Computed values

Calculations on ZrAuInGa [Pmmm] with r2SCAN yield an unscreened Drude plasma frequency ħω_p of 4.83 eV, a lowest principal unscreened plasma frequency of 3.97 eV, a first (lowest) plasmon energy of 13.32 eV, a solar absorptivity of the opaque material of 43 %, a fraction of daylight transmitted by a 10-nm-thick film of 18 % and a hyperbolic spectral bandwidth Δ(ħω) of 0.00 eV.
Calculations on In$_4$Rh$_2$Ru [I4/mmm, #139] with r2SCAN yield an unscreened Drude plasma frequency ħω_p of 4.12 eV, a lowest principal unscreened plasma frequency of 3.54 eV, a first (lowest) plasmon energy of 12.15 eV, a −Re(ε)/Im(ε) at a wavelength of 633 nm of 0.17, a solar absorptivity of the opaque material of 42 % and a fraction of daylight transmitted by a 10-nm-thick film of 29 %.
With r2SCAN, we obtain for AlPt$_5$Y [P4/mmm, #123] an unscreened Drude plasma frequency ħω_p of 4.80 eV, a lowest principal unscreened plasma frequency of 4.01 eV, a solar absorptivity of the opaque material of 42 %, a fraction of daylight transmitted by a 10-nm-thick film of 16 %, a hyperbolic spectral bandwidth Δ(ħω) of 0.00 eV and a ⟨ε$_2$^inter⟩ (800–2500 nm) of 25.
Calculations on Al$_4$Cu$_4$La$_3$ [I$\bar{4}$3m, #217] with r2SCAN yield an unscreened Drude plasma frequency ħω_p of 2.37 eV, a first (lowest) plasmon energy of 11.88 eV, a solar absorptivity of the opaque material of 42 %, a fraction of daylight transmitted by a 10-nm-thick film of 22 % and a ⟨ε$_2$^inter⟩ (800–2500 nm) of 40.
With r2SCAN, we obtain for Pd8Al2Se [P4/mmm] an unscreened Drude plasma frequency ħω_p of 2.94 eV, a lowest principal unscreened plasma frequency of 2.83 eV, a −Re(ε)/Im(ε) at a wavelength of 633 nm of 0.45, a solar absorptivity of the opaque material of 35 %, a fraction of daylight transmitted by a 10-nm-thick film of 21 % and a hyperbolic spectral bandwidth Δ(ħω) of 0.00 eV.
With r2SCAN+rVV10, we obtain for hexagonal FeHo6Sb2 [P-62m] an unscreened Drude plasma frequency ħω_p of 2.04 eV, a lowest principal unscreened plasma frequency of 1.88 eV, a first (lowest) plasmon energy of 14.50 eV, a solar absorptivity of the opaque material of 51 %, a fraction of daylight transmitted by a 10-nm-thick film of 37 % and a hyperbolic spectral bandwidth Δ(ħω) of 0.00 eV.
With r2SCAN, we obtain for ScPd8Al2 [Immm] an unscreened Drude plasma frequency ħω_p of 4.18 eV, a lowest principal unscreened plasma frequency of 3.72 eV, a −Re(ε)/Im(ε) at a wavelength of 633 nm of 0.13, a solar absorptivity of the opaque material of 40 %, a fraction of daylight transmitted by a 10-nm-thick film of 23 % and a hyperbolic spectral bandwidth Δ(ħω) of 0.00 eV.
With r2SCAN, we obtain for NiSc$_4$Ge$_8$ [Pmm2, #25] an unscreened Drude plasma frequency ħω_p of 4.14 eV, a lowest principal unscreened plasma frequency of 2.07 eV, a first (lowest) plasmon energy of 16.59 eV, a solar absorptivity of the opaque material of 40 %, a fraction of daylight transmitted by a 10-nm-thick film of 21 % and a hyperbolic spectral bandwidth Δ(ħω) of 0.00 eV.